Computed values

1. amorphous InGaZnO4, O atom (bonded to 2 In and 2 Zn; 3.79 Å from the defect) at interstitial H (charge -1; as H on metal; nearest metals Zn at 1.7 Å, In at 1.8 Å, Zn at 2.8 Å, In at 2.8 Å and Ga at 2.9 Å): LAK on r2SCAN geometries (remark: such values missed their lab check; a learned potential made the glass; usually not the lowest form at this charge) quadrupole coupling C_Q of ¹⁷O 3.50 MHz
2. reaction HF + Si(OH)2(SiH3)2 → SiF(OH)2(SiH3) + SiH4 in aqueous solution, undissociated molecules at 1 mol/L in pure water, no explicit solvent: ωB97M-V/SMD//B3LYP-D4 (remark: checked against only a few measurements; the continuum hydrates HF too weakly) Gibbs energy of reaction at 25 °C -163.4 kJ/mol, electronic energy of reaction -156.4 kJ/mol
3. amorphous Si3N4 film surface with NH2 and NH site densities of 4.3 and 4.3 nm⁻², respectively, reaction [C4H10N]H* + Ru(EtCp)2 → [C4H10N]Ru(EtCp)* + EtCpH (Ru(EtCp)2 = bis(ethylcyclopentadienyl)ruthenium) at a full inhibitor layer of butylamine (bound by BuNH2 → C4H11N*; 1.7 per nm²), less one molecule per cell,, 1.16 nm² cell, gas at 10 Pa: transition-state theory on rev-vdW-DF2//r2SCAN+rVV10 (remark: not checked against measurements; from a constrained structure, not a true saddle; its edge-sharing tetrahedra may be unusually reactive; one patch of a glass that a learned potential made; the final products' energy is unknown; the slab has a lower form; with estimated vibrations) log10 of the net rate per site in s⁻¹, ignoring competing reactions (150 °C) -46.8, log10 of the net rate per site in s⁻¹, ignoring competing reactions (250 °C) -38.2, log10 of the net rate per site in s⁻¹, ignoring competing reactions (350 °C) -32.3
4. PdSi (Pnma, #62), Pd interstitial: r2SCAN meta-GGA relaxation volume (192-site supercell) 20.0 Å³, distance from the defect atom to the nearest Si atom 2.28 Å, Bader charge of the Pd defect atom -1.15 e
5. bare (010) surface of NiSi (space group Pnma, b < a and b < c), surface Si atom (bonded to 4 Ni and Si, and to Si of the adsorbate; 0.1 Å above the adsorbate-free surface's top heavy atom) beside reacted trisilylamine (split into H7NSi3 (on Ni and Si), H (on Si) and H (on Ni)), coverage 0.89 per nm²: r2SCAN ΔSCF on r2SCAN+rVV10 geometries (remark: its lab check passed, but had no case like this; the thin slab distorts; the surface is metastable, as it has a lower form; other products may be lower) core-level Si 2p3/2 binding energy (from the Fermi level, calibrated to one measured line) 99.09 eV, core-level Si 2p3/2 binding-energy shift (relative to the substrate's own line) -0.48 eV, initial-state part of the Si 2p3/2 shift (relative to the substrate's own line) -0.48 eV, final-state (screening) part of the Si 2p3/2 shift (relative to the substrate's own line) 0.00 eV
6. AlN(10-10), with one NH2 on each top Al and one H on each top N, band of the rock of CH3 bonded to Si (mixed with the rock of NH2 bonded to Al; the 2nd highest in wavenumber of 3 such; 2 modes per cell) at the reacting site after the step N-H* + SiMe3(NMe2) → N-SiMe3* + HNMe2, 0.9 nm² cell: DFT (PBEsol) (remark: the product may have lower forms) harmonic wavenumber (intensity-weighted mean) 730 cm-1
7. amorphous SiO2 surface bearing 4.1 OH groups per nm², reaction O-H* + HfCl4 → O-HfCl3* + HCl at a full inhibitor layer of bis(dimethylamino)dimethylsilane (bound by SiMe2(NMe2)2 + H* → SiC4H12N* + C2H7N; 2.1 per nm²), less one molecule per cell,, 1.45 nm² cell, gas at 10 Pa: transition-state theory on r2SCAN+rVV10 (remark: not checked against measurements; an unconfirmed saddle; one patch of a glass that a learned potential made; the reference layer relaxed to a lower form; the slab has a lower form; with estimated vibrations) Arrhenius activation energy of the reaction from the adsorbed state (250 °C) 0.70 eV, log10 of the prefactor of the reaction from the adsorbed state in s⁻¹ (250 °C) 13.1, log10 of the rate constant of the reaction from the adsorbed state in s⁻¹ (250 °C) 6.4, log10 of the reaction probability per collision (250 °C) -0.5
8. amorphous 1:4:1 indium-gallium-zinc oxide, Ga atom (neighbours O at 1.83, 1.86 and 1.89 Å; H at 1.56 Å; nearest metal Zn at 2.99 Å; 1.56 Å from the defect) at interstitial H (charge -1; as H on metal; nearest metals Ga at 1.6 Å, Ga at 2.5 Å, In at 2.7 Å, Ga at 2.9 Å and Ga at 3.4 Å): LAK on r2SCAN geometries (remark: such values missed their lab check; a learned potential made the glass; usually not the lowest form at this charge) quadrupole coupling C_Q of ⁷¹Ga -20.7 MHz, field-gradient asymmetry η 0.79